Simulation summary

Calculations on Sb substituting for Ir in tetragonal IrV (1 of 16 replaced) with r2SCAN yield a substitution energy of 0.96 eV.
With rev-vdW-DF2, we obtain for Sb substituting for Sn (11-fold site) in LaRhSn5 (P4/mmm) (1 in 20) (remark: doubtful: it includes the strain energy of another functional's geometry) a substitution energy of 0.26 eV.
With PET-OMat-S (machine-learned potential), we obtain for C substituting for B in ruthenium diboride (Pmmn) (1 of 16 replaced) a substitution energy of 1.76 eV.
With PBEsol, we obtain for In substituting for Ge (site 8 of 11) in ordered Ge$_{0.6875}$Si$_{0.3125}$ (Cm) (1 of 33 replaced) (remark: doubtful) a substitution energy of 0.88 eV.
Calculations on Se substituting for Te in IrLa$_6$Te$_2$ (P31m) (1 of 6 replaced) with optB88-vdW (remark: doubtful: it includes the strain energy of another functional's geometry) yield a substitution energy of -0.40 eV.
With PBEsol, we obtain for As substituting for Se (site 2 of 3) in a sheet of PtSSe (1 of 9 replaced) a substitution energy of 1.11 eV.
Calculations on B substituting for C in GaV$_3$C (Cmcm) (1 of 6 replaced) with PET-OMAD-S (machine-learned potential) yield a substitution energy of 0.92 eV.
Calculations on Cr substituting for vanadium (site 2 of 2) in Mo$_8$V$_3$ (C2/m) (1 of 9 replaced) with r2SCAN yield a substitution energy of 0.86 eV.